DFT results

ordered SnS0.5Se0.5Te in #12 | DFT (PBE) | DOS within ~0.4 eV of E_F 0.316 states/eV per atom
Be3HgS2Te2 in #156 | PET-OMat-S (machine-learned potential) | elastic stiffness coefficient c44 27.65 GPa
AlB3N2As2 in P3m1, on the lattice of AlB3N2P2 | MS2 | DOS within ~0.2 eV of E_F 0.195 states/eV per atom
SrAl6HfO12 in C2, +1.5% biaxial strain in the (001) plane, other dimensions held | DFT (PBE) (remark: doubtful) | directional harmonic mean hole mass ⟨1/m_h*⟩⁻¹ 3.617 m0
PdIr5Ge2Si in #38, pressure: 3 GPa | PET-OMat-S (machine-learned potential) | cell volume per atom 14.7 Å³ per atom
ordered KCl0.5Br0.5 in #166, [11-20] axis strained uniaxially by +1.5% | vdW-DF-cx | strain energy per atom 0.387 meV/atom | uniaxial stress (tension positive) 0.243 GPa
ScCsSeTe in #69, in the CsAlSeTe lattice | DFT (PBE) | directional harmonic mean hole mass ⟨1/m_h*⟩⁻¹ 1.809 m0
MnFe2 in #139 | DFT (PBE) (remark: doubtful) | DOS within ~0.2 eV of E_F 1.080 states/eV per atom | Fermi-surface average of v_F 3.275 10⁵ m/s | spin polarisation in the vicinity of the Fermi level -8.37 % | max. atomic spin moment m_s 1.561 Bohr magnetons
ordered Sn0.5Ge0.25Si0.25O2 in #10 | PBE+D3(BJ) (remark: doubtful: it includes the strain energy of another functional's geometry) | enthalpy of formation -1.81 eV per atom
Cu2AuAsTe4 in #111 | PET-MAD-S 1.6 (machine-learned potential) | elastic stiffness coefficient c44 10.18 GPa
germanium(II) sulfide (GeS), sheet, ε_biax = -0.75% in plane | DFT (PBE) | EA 3.36 eV
CdPb2S3 in #164 | DFT-LDA | computed band gap E_g 0.43 eV
CsCl-type nickel monoaluminide, -3% (110) biaxial strain | PET-MAD-S 1.6 (machine-learned potential) | strain energy per atom 23.84 meV/atom | mean in-plane stress (negative in compression) -11.66 GPa
WSeTe, sheet | DFT (r2SCAN) | ionization potential 4.98 eV
CaHfPd4P4 in C2/m, +2% uniaxial strain along [010] | MACE-MPA-0 (machine-learned potential) | strain energy per atom 1.990 meV/atom | uniaxial stress (tension positive) 1.948 GPa
SiO2 in C2221 | DFT (PBE) | G_Hill 27.88 GPa | Young's modulus E in the Hill approximation 57.28 GPa | Poisson's ratio ν_H in the Hill approximation 0.028 | longitudinal wave speed c_L in a polycrystal 5.204 km/s | transverse sound velocity v_t of the polycrystalline aggregate 3.627 km/s; vs measured: SiO2 (amorphous): Poisson's ratio = 0.17 (glass), longitudinal speed of sound = 5.95 km/s (isotropic glass); SiO2 (amorphous, fused quartz): Young's modulus = 73 GPa, transverse speed of sound = 3.72 km/s (318 K, hypersonic, specimen A, Brillouin scattering); SiO2 (amorphous, silica glass): shear modulus = 31.2 GPa
AlAuTeSe in #25, pressure: 6 GPa | r2SCAN+D3(BJ) | cell volume per atom 21.7 Å³ per atom
C15 Zn2Zr | DFT (PBEsol) | Poisson's ratio ν_H in the Hill approximation 0.285 | longitudinal wave speed c_L in a polycrystal 5.069 km/s | transverse sound velocity v_t of the polycrystalline aggregate 2.777 km/s | Debye temperature Θ_D from the average sound velocity 365.3 K; vs measured: Debye temperature = 327 K (cubic Laves, MgCu2 type, calorimetric, low-temperature heat capacity)
Ga4Se3S in P3m1 | GW (G0W0@PBE) | computed direct band gap 1.807 eV
ordered TlCl0.5I0.5 in #38 | DFT-LDA | enthalpy of formation -1.10 eV per atom
Sn in Fm-3m, -2.4% uniaxial strain along [111] | PET-MAD-S 1.6 (machine-learned potential) | strain energy per atom 1.627 meV/atom | uniaxial stress (tension positive) -0.719 GPa
TiCo in #221 | DFT (PBEsol) | DOS within ~0.2 eV of E_F 1.066 states/eV per atom | spin polarisation in the vicinity of the Fermi level 16.33 % | max. atomic spin moment m_s 0.750 Bohr magnetons
LiBiTeO6 in Imma, +0.5% biaxial strain in the (001) plane | DFT (PBEsol) (remark: doubtful: the gap is so narrow that the bands may be inverted) | average electron effective mass 0.38 m0
SnTiBa2O6 in #123, pressure: 4 GPa | PET-MAD-S 1.6+D3(BJ) (machine-learned potential) | cell volume per atom 13.0 Å³ per atom